DFT results

crystal; space group; theory; result
La2Te4SeS; Amm2; r2SCAN+rVV10; "La root mean square displacement (1D RMSD) at 298 K 0.090 Å; Te root mean square displacement (1D RMSD) at 298 K 0.098 Å; Se root mean square displacement (1D RMSD) at 298 K 0.089 Å; S root mean square displacement (1D RMSD) at 298 K 0.098 Å"
Y3InO; Pm-3m; r²SCAN; "Y root mean square displacement (1D RMSD) at 298 K 0.083 Å; In root mean square displacement (1D RMSD) at 298 K 0.085 Å; O root mean square displacement (1D RMSD) at 298 K 0.083 Å"
Nb6Zn7 intermetallic; R-3m; r²SCAN; "Nb root mean square displacement (1D RMSD) at 298 K 0.062 Å; Zn root mean square displacement (1D RMSD) at 298 K 0.071 Å"
La4Cu6MnS10 (lanthanum copper manganese sulfide); P-1; r²SCAN; "La root mean square displacement (1D RMSD) at 298 K 0.087 Å; Cu root mean square displacement (1D RMSD) at 298 K 0.124 Å; Mn root mean square displacement (1D RMSD) at 298 K 0.137 Å; S root mean square displacement (1D RMSD) at 298 K 0.090 Å"
CuO; I4/m; r²SCAN; "Cu root mean square displacement (1D RMSD) at 298 K 0.081 Å; O root mean square displacement (1D RMSD) at 298 K 0.085 Å"
CdAu2F8; P4/mcc; r²SCAN; "Cd root mean square displacement (1D RMSD) at 298 K 0.103 Å; Au root mean square displacement (1D RMSD) at 298 K 0.102 Å; F root mean square displacement (1D RMSD) at 298 K 0.141 Å"
Ba2MoO5 (barium molybdenum oxide); Pna2_1; r²SCAN; "Ba root mean square displacement (1D RMSD) at 298 K 0.095 Å; Mo root mean square displacement (1D RMSD) at 298 K 0.074 Å; O root mean square displacement (1D RMSD) at 298 K 0.107 Å"
ordered MgSe0.75S0.25; Pmn2_1; r2SCAN+rVV10; "Mg root mean square displacement (1D RMSD) at 298 K 0.122 Å; Se root mean square displacement (1D RMSD) at 298 K 0.114 Å; S root mean square displacement (1D RMSD) at 298 K 0.111 Å"
ScCoSi (scandium cobalt silicide); Pnma; r²SCAN; "Sc root mean square displacement (1D RMSD) at 298 K 0.070 Å; Co root mean square displacement (1D RMSD) at 298 K 0.065 Å; Si root mean square displacement (1D RMSD) at 298 K 0.068 Å"
Bi2Sn2Te5 (bismuth tin telluride); P-3m1; r2SCAN+rVV10; "Bi root mean square displacement (1D RMSD) at 298 K 0.121 Å; Sn root mean square displacement (1D RMSD) at 298 K 0.122 Å; Te root mean square displacement (1D RMSD) at 298 K 0.104 Å"
CaCo2P2 (calcium cobalt phosphide); I4/mmm; r²SCAN; "Ca root mean square displacement (1D RMSD) at 298 K 0.075 Å; Co root mean square displacement (1D RMSD) at 298 K 0.067 Å; P root mean square displacement (1D RMSD) at 298 K 0.069 Å"
thomsenolite (NaCaAlF6·H2O); -; r²SCAN; "Na root mean square displacement (1D RMSD) at 298 K 0.125 Å; Ca root mean square displacement (1D RMSD) at 298 K 0.083 Å; Al root mean square displacement (1D RMSD) at 298 K 0.077 Å; O root mean square displacement (1D RMSD) at 298 K 0.104 Å; H root mean square displacement (1D RMSD) at 298 K 0.176 Å; F root mean square displacement (1D RMSD) at 298 K 0.107 Å"
Ga2MoO4(SeO3)2; Pnma; r²SCAN; "Ga root mean square displacement (1D RMSD) at 298 K 0.080 Å; Mo root mean square displacement (1D RMSD) at 298 K 0.085 Å; Se root mean square displacement (1D RMSD) at 298 K 0.079 Å; O root mean square displacement (1D RMSD) at 298 K 0.101 Å"
rhombohedral neodymium aluminium borate; -; r²SCAN; "Nd root mean square displacement (1D RMSD) at 298 K 0.071 Å; Al root mean square displacement (1D RMSD) at 298 K 0.060 Å; B root mean square displacement (1D RMSD) at 298 K 0.064 Å; O root mean square displacement (1D RMSD) at 298 K 0.073 Å"
Ba2SrTe3 (barium strontium telluride); P-3m1; r2SCAN+rVV10; "Ba root mean square displacement (1D RMSD) at 298 K 0.109 Å; Sr root mean square displacement (1D RMSD) at 298 K 0.111 Å; Te root mean square displacement (1D RMSD) at 298 K 0.109 Å"
CaGeSeO6; P-31c; r²SCAN; "Ca root mean square displacement (1D RMSD) at 298 K 0.080 Å; Ge root mean square displacement (1D RMSD) at 298 K 0.063 Å; Se root mean square displacement (1D RMSD) at 298 K 0.059 Å; O root mean square displacement (1D RMSD) at 298 K 0.076 Å"
SrMn(PO4)2; P-3; r2SCAN+U; "Sr root mean square displacement (1D RMSD) at 298 K 0.105 Å; Mn root mean square displacement (1D RMSD) at 298 K 0.063 Å; P root mean square displacement (1D RMSD) at 298 K 0.067 Å; O root mean square displacement (1D RMSD) at 298 K 0.094 Å"
YAP (yttrium monoaluminate); -; r²SCAN; "Y root mean square displacement (1D RMSD) at 298 K 0.061 Å; Al root mean square displacement (1D RMSD) at 298 K 0.056 Å; O root mean square displacement (1D RMSD) at 298 K 0.066 Å"
beta-zirconium chloronitride; -; r2SCAN+rVV10; "Zr root mean square displacement (1D RMSD) at 298 K 0.067 Å; N root mean square displacement (1D RMSD) at 298 K 0.074 Å; Cl root mean square displacement (1D RMSD) at 298 K 0.092 Å"
RhSbO4; P2_1/c; r²SCAN; "Rh root mean square displacement (1D RMSD) at 298 K 0.048 Å; Sb root mean square displacement (1D RMSD) at 298 K 0.049 Å; O root mean square displacement (1D RMSD) at 298 K 0.076 Å"
Li6MoN4 (lithium molybdenum nitride); P4_2/nmc; r²SCAN; "Li root mean square displacement (1D RMSD) at 298 K 0.099 Å; Mo root mean square displacement (1D RMSD) at 298 K 0.055 Å; N root mean square displacement (1D RMSD) at 298 K 0.075 Å"
Zn3BeS4 (zinc beryllium sulfide); R3m; r²SCAN; "Zn root mean square displacement (1D RMSD) at 298 K 0.099 Å; Be root mean square displacement (1D RMSD) at 298 K 0.101 Å; S root mean square displacement (1D RMSD) at 298 K 0.086 Å"
Sr2YMn3O8 (strontium yttrium manganese oxide); P4/mmm; r2SCAN+U; "Sr root mean square displacement (1D RMSD) at 298 K 0.082 Å; Y root mean square displacement (1D RMSD) at 298 K 0.068 Å; Mn root mean square displacement (1D RMSD) at 298 K 0.060 Å; O root mean square displacement (1D RMSD) at 298 K 0.089 Å"
Ca6Bi2AsP; P2_1/c; r2SCAN+rVV10; "Ca root mean square displacement (1D RMSD) at 298 K 0.135 Å; Bi root mean square displacement (1D RMSD) at 298 K 0.128 Å; As root mean square displacement (1D RMSD) at 298 K 0.101 Å; P root mean square displacement (1D RMSD) at 298 K 0.100 Å"
K3AuSe2; R-3c; r2SCAN+rVV10; "K root mean square displacement (1D RMSD) at 298 K 0.166 Å; Au root mean square displacement (1D RMSD) at 298 K 0.145 Å; Se root mean square displacement (1D RMSD) at 298 K 0.152 Å"
Tl2SbF5; Cmcm; r2SCAN+rVV10; "Tl root mean square displacement (1D RMSD) at 298 K 0.158 Å; Sb root mean square displacement (1D RMSD) at 298 K 0.128 Å; F root mean square displacement (1D RMSD) at 298 K 0.183 Å"
Ag2(NH3)4SO4; P-42_1c; r2SCAN+rVV10; "Ag root mean square displacement (1D RMSD) at 298 K 0.164 Å; O root mean square displacement (1D RMSD) at 298 K 0.175 Å; N root mean square displacement (1D RMSD) at 298 K 0.162 Å; H root mean square displacement (1D RMSD) at 298 K 0.208 Å; S root mean square displacement (1D RMSD) at 298 K 0.130 Å"
CeN; Fm-3m; r²SCAN; "Ce root mean square displacement (1D RMSD) at 298 K 0.064 Å; N root mean square displacement (1D RMSD) at 298 K 0.090 Å"
NaP4N7; C2/c; r²SCAN; "Na root mean square displacement (1D RMSD) at 298 K 0.113 Å; P root mean square displacement (1D RMSD) at 298 K 0.054 Å; N root mean square displacement (1D RMSD) at 298 K 0.071 Å"
HgCdTe2; R3m; r2SCAN+rVV10; "Hg root mean square displacement (1D RMSD) at 298 K 0.213 Å; Cd root mean square displacement (1D RMSD) at 298 K 0.173 Å; Te root mean square displacement (1D RMSD) at 298 K 0.157 Å"
ordered CaSe0.75S0.25; P2/c; r2SCAN+rVV10; "Ca root mean square displacement (1D RMSD) at 298 K 0.093 Å; Se root mean square displacement (1D RMSD) at 298 K 0.088 Å; S root mean square displacement (1D RMSD) at 298 K 0.090 Å"
CoMn3O8; P63mc; r2SCAN+U; "Co root mean square displacement (1D RMSD) at 298 K 0.053 Å; Mn root mean square displacement (1D RMSD) at 298 K 0.055 Å; O root mean square displacement (1D RMSD) at 298 K 0.066 Å"